{"compound": "Na2InAlS4", "space_group": "I-4, No. 82", "method": "PBEsol", "mean electron effective mass [m_e]": 0.30}
{"compound": "rhombohedral LaAlO3", "space_group": "R-3c, No. 167", "system": "+1.5% shear, axes [0001] and [11-20]", "method": "vdW-DF2", "mean electron effective mass [m_e]": 0.81}
{"compound": "C8H8Br4", "space_group": "P21/c, No. 14", "system": "+2.25% equibiaxial strain in (001)", "method": "HSE06+D3", "mean electron effective mass [m_e]": 2.44}
{"compound": "Cd6S2SeTe3", "space_group": "Cm, No. 8", "system": "+2% equibiaxial strain in (001)", "method": "PBEsol", "mean electron effective mass [m_e]": 0.05}
{"compound": "cubic K2SnCl6", "space_group": "Fm-3m", "method": "PBEsol", "mean electron effective mass [m_e]": 0.44}
{"compound": "K2CuCl3", "space_group": "I4/mmm", "method": "r2SCAN", "mean electron effective mass [m_e]": 0.45}
{"compound": "CsTlMnCl4Br2", "space_group": "I-4m2, No. 119", "method": "PBEsol", "mean electron effective mass [m_e]": 0.71}
{"compound": "SrSiF6", "space_group": "R-3, No. 148", "system": "using the SrGeF6 cell parameters", "method": "r2SCAN", "remark": "doubtful: it relaxed to a cell whose proportions differ from the given one's by over 8%", "mean electron effective mass [m_e]": 0.57}
{"compound": "Cs2Pb2STe2", "space_group": "C2/m", "method": "PBEsol", "mean electron effective mass [m_e]": 0.61}
{"compound": "1T-HfSe2", "system": "-1.5% uniaxial deformation along [0001]", "method": "vdW-DF2", "mean electron effective mass [m_e]": 0.58}
{"compound": "C2H10N2OSe3W", "space_group": "P21/c", "system": "on the lattice of C2H10N2OS3W", "method": "rVV10", "remark": "doubtful: two programs disagree under rVV10", "mean electron effective mass [m_e]": 3.03}
{"compound": "Fr2NiH4", "space_group": "I4/mmm, No. 139", "system": "using the Fr2PtH4 cell parameters", "method": "HSE06", "mean electron effective mass [m_e]": 0.57}